Computed values

- Cu2AlGaS4 (space group #164), neutral Al-site vacancy (V_Al), 32-atom supercell, referenced to the pure elements: PBE+D3(BJ) (remark: doubtful: it includes the strain energy of another functional's geometry) formation energy 5.44 eV
- ferroelectric orthorhombic HfO2, neutral interstitial Li (Li_i), hafnium-rich, 24 atoms/cell: optB88-vdW (remark: doubtful: it includes the strain energy of another functional's geometry) formation energy 2.13 eV
- ScInAl2O6 (space group P-3m1), neutral O vacancy (site 1 of 3), 30-atom cell, from the pure elements: SevenNet-0 (machine-learned potential) formation energy 6.48 eV
- rock-salt HfN (space group Fm-3m), neutral N interstitial, 32-atom cell, Hf-rich: DFT (PBE) (remark: doubtful: it includes the strain energy of another functional's geometry) formation energy 7.13 eV
- In2AlP2As (space group #164), neutral Al-site vacancy (V_Al), 24-atom supercell, referenced to the pure elements: MACE-MPA-0 (machine-learned potential) formation energy 2.38 eV
- Ga3AlN2As2 (space group #35), neutral N on the As site (N_As), 32-atom supercell, referenced to the pure elements: PBE+D3(BJ) (remark: doubtful: it includes the strain energy of another functional's geometry) formation energy -1.14 eV
- rutile RuO2, neutral interstitial C (C_i), oxygen-rich, 24 atoms/cell: DFT-LDA (remark: doubtful: it includes the strain energy of another functional's geometry) formation energy 3.30 eV
- AgReO4 (space group #88), neutral interstitial Cu (Cu_i), 24-atom supercell, referenced to the pure elements: r2SCAN meta-GGA (remark: doubtful) formation energy 1.85 eV
- Ge2Si (space group #6), neutral Si-site vacancy (V_Si) (site 1 of 4), silicon-rich, 24 atoms/cell: SevenNet-l3i5 (machine-learned potential) formation energy 1.39 eV
- GaAl2N3 (space group #156), neutral N-site vacancy (V_N) (next to 4 Al), 24-atom supercell, referenced to the pure elements: DFT (PBEsol) formation energy 5.63 eV
- Ru3Pt (space group #44), neutral Ru on the Pt site (Ru_Pt), ruthenium-rich, 36 atoms/cell: DFT (PBEsol) formation energy -0.23 eV
- GaS, neutral S vacancy in a sheet, 36-atom cell, Ga-rich: PBE+D3(BJ) (remark: doubtful: it includes the strain energy of another functional's geometry) formation energy 1.74 eV
- Cu3Pt (space group Pm-3m), neutral Cu vacancy, 32-atom cell, Cu-rich: DFT (PBEsol) formation energy 1.51 eV
- CuC2N2S2 (space group P-1), neutral Cu vacancy, 28-atom cell, from the pure elements: PBE+D3(BJ) formation energy 2.11 eV
- ZrAl3-type Pd3Tl (space group #139), neutral interstitial H (H_i), palladium-rich, 32 atoms/cell: DFT (PBE) (remark: doubtful: it includes the strain energy of another functional's geometry) formation energy -0.27 eV
- Hf2ZrNbO8 (space group #38), neutral Nb self-interstitial (Nb_i), 24-atom supercell, referenced to the pure elements: SevenNet-0 (machine-learned potential) formation energy 4.08 eV